Calculated properties

Crystal  Symmetry  Case  Theory  Remark  Theoretical band gap [eV]
Cu₂GaInO₄  #51  -  PBEsol  -  0.49
Fe₂V  #139  -  revTPSS  doubtful  0.00
CuRh2Al4  Cmmm  -  HSE06  -  0.00
InN₂Sc  #115  -  PBE0  -  3.02
Au₄InSn₃  #25  lattice fixed to that of Au₄AgSn₃  HSE06  -  0.00
zircon-type BiO₄V  -  -0.8% biaxial strain parallel to (001)  HISS  -  4.14
Bi2WO6  Aea2  -1.5% uniaxial strain along [010]  GW (G0W0 from HSE06)  -  3.73
AuC₂Ca  #38  lattice fixed to that of CaNiC₂  HSE06  -  0.00
BaO₃  #41  under 2.5 GPa pressure  PBEsol  -  2.55
zinc-blende CGe  -  -  GLLB-SC  -  2.66
CdMgS₂  #122  -  r2SCAN  -  2.71
In2OTe2  I41md  -  BEEF-vdW  -  0.37
YSc2In2N5  I4/mmm  -  optB86b-vdW  -  0.51
Cd₅MgS₂Te₄  #156  -  PBEsol+D3(BJ)  doubtful: the gap is so narrow that the bands may be crossed or inverted  0.14
Ge₃SiTi₂  #156  lattice fixed to that of Sn₂SiGe₃  optB86b-vdW  -  0.24
Cu₂NbPt  #123  -  HSE06  -  0.00